First-principles data

optB88-vdW//rev-vdW-DF2 predicts that adsorbed BHI on Mo(110) (remark: the same calculation in rev-vdW-DF2 missed its lab check; some starts fell apart, so it may be short-lived) has a formation energy (against BH3(g), HI(g) and H2(g)) of -3.14 eV.

r2SCAN ΔSCF on r2SCAN+rVV10 geometries gives an O atom (in C7H12HfNO2; bonded to O and Hf) of the adsorbed product of the step O-Hf(C5H5)(NMe2)2* + H2O2 → O-Hf(C5H5)(NMe2)(OOH)* + HNMe2 (earlier: HfCp(NMe2)3 binds at O-H and loses NMe2 as HNMe2) on low-cristobalite SiO2 (101) facet terminated by single silanols at 4.9/nm² (coverage 0.61 × 10¹⁴ cm⁻²) (remark: not checked against measurements; the product may have lower forms) an initial-state part of the O 1s shift (relative to O bonded to H and O in gaseous H2O2) of -0.38 eV.

HSE06 gives the (Ga_Zn–V_Zn) defect complex in ZnGaInO4 (P2/m, #10) (Ga and Zn ordered in rows, charge 0, spin 1/2, about Cs symmetry, nucleus: In with 6 O at 2.13 to 2.24 Å, 2.22 Å from the atom with the most spin, mean of 2 alike) (remark: this charge is never the stable one; the isotropic part lacks core polarization) a principal ¹¹⁵In hyperfine value (smallest in size) of -166 MHz, a principal ¹¹⁵In hyperfine value (middle in size) of -169 MHz and a principal ¹¹⁵In hyperfine value (largest in size) of -170 MHz.

r2SCAN+rVV10 predicts that adsorbed NH2 on clean AlN(10-10) (non-dissociative adsorption, θ = 1.08 nm⁻²) (remark: not checked against measurements) has an adsorption energy (negative if bound) of -2.73 eV.

harmonic transition-state theory on r2SCAN+rVV10//rev-vdW-DF2 predicts that CH3CHOH(a) → CH3CHO(a) + H(a) on the Cu(111) facet (remark: the same calculation in rev-vdW-DF2 missed its lab check on barriers) has a log10 of the forward rate constant in s⁻¹ (200 °C) of 7.5, a log10 of the forward rate constant in s⁻¹ (300 °C) of 8.8, a log10 of the forward rate constant in s⁻¹ (400 °C) of 9.7 and a log10 of the backward rate constant in s⁻¹ (300 °C, per site at unit coverages) of 3.4.

r2SCAN-D4//ωB97X-D3(BJ) predicts that gaseous RuH2(CO)2 (name: dicarbonyldihydridoruthenium) (remark: not checked against measurements) has a vertical ionization energy of 8.80 eV, an adiabatic ionization energy (the cation is rearranged) of 8.41 eV, a vertical electron affinity of 1.00 eV, an adiabatic electron affinity of 1.60 eV and an anion vertical detachment energy of 3.64 eV.

ωB97M-V//ωB97X-D3(BJ) gives gaseous AsH2(NEt2) (name: (diethylamino)arsine) (remark: the ion is at best metastable) a change in the cation's energy on relaxing from the neutral's geometry of -0.67 eV.

HSE06 on r2SCAN geometries gives an O atom (bonded to 2 In and 1 Ga; 2.99 Å from the defect) at an O vacancy (charge 0; the missing O was bonded to 4 In; nearest metals In at 1.7 Å, In at 1.9 Å, In at 2.4 Å, In at 2.7 Å and In at 3.5 Å) in amorphous indium gallium zinc oxide with an atomic ratio of In:Ga:Zn = 4:1:1 (remark: such values missed their lab check; a learned potential made the glass) a quadrupole coupling C_Q of ¹⁷O of 4.85 MHz.